{"formula": "m-HfO2 (-111) slab in vacuum (P21/c, 5 cation layers)", "case": "H2O adsorbed on both faces, 2 per 44 Å² on each", "xc": "r2SCAN on r2SCAN+rVV10 geometries", "remark": "not checked against measurements", "relative energy (references: bulk monoclinic P21/c and free H2O, 0 K) [meV per cation]": 60.1}
{"formula": "m-Hf0.5Zr0.5O2 (-111) slab in vacuum (P21/c, 2 cation layers)", "case": "hafnium and zirconium occupying alternate planes, 4 H2O added to each face of the 44 Å² cell", "xc": "PBEsol on r2SCAN+rVV10 geometries", "remark": "not checked against measurements", "relative energy (references: bulk monoclinic P21/c and free H2O, 0 K) [meV per cation]": -345.3}
{"formula": "m-ZrO2 (111) slab in vacuum (P21/c, 5 cation layers)", "case": "H2O adsorbed on both faces, 2 per 49 Å² on each", "xc": "r2SCAN+rVV10", "remark": "not checked against measurements", "relative energy (references: bulk monoclinic P21/c and free H2O, 0 K) [meV per cation]": 145.3}